Mg3ZnCd4S8 (Pm) | HSE06 (remark: doubtful: it includes the strain energy of another functional's geometry) | energy of mixing from Mg3Zn5S8 and Mg3Cd5S8 in the Pm structure: 7.241 meV/atom